Calculated properties

r²SCAN run on amorphous indium gallium zinc oxide with an atomic ratio of In:Ga:Zn = 4:1:1, O atom (bonded to 3 In and 1 Zn; 2.85 Å from the defect) at an O vacancy holding one H (charge -1; as H on metal; the missing O was bonded to 4 In; nearest metals In at 1.9 Å, In at 1.9 Å, In at 2.2 Å, In at 2.7 Å and In at 3.9 Å) (remark: such values missed their lab check; a learned potential made the glass; it may ionize in a larger cell; metals trap two of the electrons, and in HSE06 such forms are almost never as stable as charge +1) finished: ¹⁷O quadrupole coupling constant (C_Q) = 2.69 MHz, asymmetry parameter η of the electric field gradient tensor = 0.43
HSE06 on r2SCAN geometries run on amorphous In-Zn mixed oxide with a molar In-to-Zn ratio of 1:1, O atom (neighbours Zn at 1.93 Å (which has 4 O), Zn at 2.04 Å (4 O), In at 2.21 Å (5 O), In at 2.47 Å (6 O); 2.46 Å from the defect) at an O vacancy (charge 0; the missing O was bonded to 2 In and 2 Zn; nearest metals Zn at 1.7 Å, In at 1.8 Å, In at 2.1 Å, Zn at 2.3 Å and Zn at 3.0 Å) (remark: such values missed their lab check; a learned potential made the glass) finished: ¹⁷O quadrupole coupling constant (C_Q) = -2.27 MHz, asymmetry parameter η of the electric field gradient tensor = 0.36
HSE06 on r2SCAN geometries run on amorphous indium gallium zinc oxide with an atomic ratio of In:Ga:Zn = 3:1:1, O atom (bonded to 3 In and 1 Ga; 3.59 Å from the defect) at an O vacancy holding two H (charge +2; as one H on metal and a hydroxyl; the missing O was bonded to 4 In; nearest metals In at 2.1 Å, In at 2.5 Å, In at 2.6 Å, In at 3.1 Å and In at 3.7 Å) (remark: such values missed their lab check; a learned potential made the glass) finished: ¹⁷O quadrupole coupling constant (C_Q) = 2.50 MHz
HSE06 on r2SCAN geometries run on amorphous In-Zn mixed oxide with a molar In-to-Zn ratio of 1:5, O atom (bonded to 4 Zn at 1.93 to 2.09 Å), defect-free, melt-quenched sample 5 (remark: such values missed their lab check; a learned potential made the glass) finished: ¹⁷O quadrupole coupling constant (C_Q) = -2.60 MHz
LAK on r2SCAN geometries run on amorphous Ga-Zn mixed oxide with a molar Ga-to-Zn ratio of 2:1, O atom (bonded to 3 Ga; 2.98 Å from the defect) at interstitial H (charge +1; as a hydroxyl; nearest metals Ga at 2.3 Å, Ga at 2.6 Å, Ga at 2.7 Å, Ga at 3.1 Å and Ga at 3.3 Å) (remark: such values missed their lab check; a learned potential made the glass; includes a lasting rearrangement of the glass) finished: ¹⁷O quadrupole coupling constant (C_Q) = 5.72 MHz
HSE06 on r2SCAN geometries run on amorphous Ga-Zn mixed oxide with a molar Ga-to-Zn ratio of 1:1, O atom (bonded to 2 Ga and 1 Zn; 3.99 Å from the defect) at interstitial H (charge +1; as a hydroxyl; nearest metals Ga at 2.3 Å, Ga at 2.3 Å, Zn at 2.4 Å, Ga at 2.7 Å and Zn at 3.0 Å) (remark: such values missed their lab check; a learned potential made the glass; includes a lasting rearrangement of the glass) finished: ¹⁷O quadrupole coupling constant (C_Q) = 4.58 MHz
HSE06 on r2SCAN geometries run on amorphous Ga-Zn mixed oxide with a molar Ga-to-Zn ratio of 5:1, O atom (bonded to 2 Ga and 1 Zn; 2.27 Å from the defect) at interstitial H (charge -1; as a hydroxyl; nearest metals Ga at 2.4 Å, Ga at 2.6 Å, Zn at 2.7 Å, Ga at 3.0 Å and Ga at 3.2 Å) (remark: such values missed their lab check; a learned potential made the glass; metals trap two of the electrons; includes a lasting rearrangement of the glass) finished: ¹⁷O quadrupole coupling constant (C_Q) = 5.70 MHz
HSE06 on r2SCAN geometries run on amorphous In-Ga mixed oxide with a molar In-to-Ga ratio of 1:5, O atom (bonded to 3 Ga; 3.16 Å from the defect) (the higher in coupling of 2 such) at interstitial H (charge -1; as a hydroxyl; nearest metals Ga at 2.3 Å, Ga at 2.8 Å, Ga at 2.8 Å, Ga at 2.8 Å and Ga at 3.2 Å) (remark: such values missed their lab check; a learned potential made the glass; the structure isn't a minimum in HSE06; metals trap two of the electrons, and in HSE06 such forms are almost never as stable as charge +1) finished: ¹⁷O quadrupole coupling constant (C_Q) = 5.62 MHz
r²SCAN run on amorphous In-Ga oxide (In:Ga = 1:2), O atom (bonded to 1 In and 3 Ga; 2.59 Å from the defect) at interstitial H (charge -1; as H on metal; nearest metals Ga at 1.5 Å, Ga at 1.9 Å, Ga at 2.8 Å, In at 3.0 Å and Ga at 3.1 Å) (remark: such values missed their lab check; a learned potential made the glass; usually not the lowest form at this charge) finished: ¹⁷O quadrupole coupling constant (C_Q) = 1.87 MHz, asymmetry parameter η of the electric field gradient tensor = 0.89
HSE06 on r2SCAN geometries run on amorphous indium gallium zinc oxide with an atomic ratio of In:Ga:Zn = 2:1:3, O atom (bonded to 4 Zn at 1.93 to 2.04 Å), defect-free, melt-quenched sample 7 (remark: such values missed their lab check; a learned potential made the glass) finished: ¹⁷O quadrupole coupling constant (C_Q) = -2.58 MHz
r²SCAN run on amorphous In-Ga-Zn oxide (In:Ga:Zn = 3:2:1), O atom (bonded to 2 In and 2 Ga at 1.92 to 2.24 Å), defect-free, quenched sample 7 (remark: such values missed their lab check; a learned potential made the glass) finished: ¹⁷O quadrupole coupling constant (C_Q) = 3.42 MHz, asymmetry parameter η of the electric field gradient tensor = 0.50
HSE06 on r2SCAN geometries run on amorphous indium gallium zinc oxide with an atomic ratio of In:Ga:Zn = 2:3:1, O atom (bonded to 2 Ga and 1 Zn; 3.73 Å from the defect) at interstitial H (charge +1; as a hydroxyl; nearest metals Ga at 2.4 Å, In at 2.5 Å, Ga at 2.5 Å, Ga at 2.8 Å and Ga at 3.0 Å) (remark: such values missed their lab check; a learned potential made the glass; includes a lasting rearrangement of the glass) finished: ¹⁷O quadrupole coupling constant (C_Q) = 6.15 MHz